Computed values

| Crystal | Symmetry | System | Functional | Remark | Result |
|---|---|---|---|---|---|
| Mo$_4$W$_3$(001) slab | C2/m | 5.2 Å thick layer | PBE | - | surface energy σ 3.19 J/m2 |
| SiSn | P3m1 | Sb-on-Sn substitution (site 1 of 3), 1/12 substitution | PBE | doubtful | electronic DOS in a window of about ±0.4 eV centered on the Fermi energy 0.245 states/eV per atom |
| MgBr$_2$ (magnesium dibromide) | - | sheet | HSE06@PBE | - | CBM depth below vacuum 2.81 eV |
| Al$_3$Pt$_2$ | P$\bar{3}$m1 | - | PBE | - | electronic DOS in a window of about ±0.4 eV centered on the Fermi energy 0.195 states/eV per atom |